amorphous In-Ga oxide (In:Ga = 1:5), Ga atom (bonded to 4 O; to 5 O without the defect; 2.49 Å from the defect) at an O vacancy holding two H (charge +2; as one H on metal and a hydroxyl; the missing O was bonded to 3 Ga; nearest metals Ga at 1.8 Å, Ga at 2.1 Å, Ga at 2.1 Å, Ga at 3.1 Å and Ga at 3.6 Å); r2SCAN (remark: not checked against measurements; a learned potential made the glass; without the cell's charged background, about 0.2 eV higher per unit of positive charge; with the core hole its sign may differ); Ga 1s binding energy shift in the initial-state approximation, relative to the Ga mean in the pristine film 0.38 eV; defect-induced initial-state shift in the Ga 1s binding energy of the same atom 0.65 eV
amorphous In-Ga-Zn-O (In:Ga:Zn = 1:4:1), Ga atom (bonded to 4 O; 2.73 Å from the defect) at interstitial H (charge +1; as a hydroxyl; nearest metals Ga at 2.3 Å, Ga at 2.4 Å, Ga at 2.7 Å, Ga at 3.0 Å and Ga at 3.0 Å); r2SCAN (remark: not checked against measurements; a learned potential made the glass; without the cell's charged background, about 0.2 eV higher per unit of positive charge; with the core hole its sign may differ); Ga 1s binding energy shift in the initial-state approximation, relative to the Ga mean in the pristine film -0.09 eV; defect-induced initial-state shift in the Ga 1s binding energy of the same atom 0.06 eV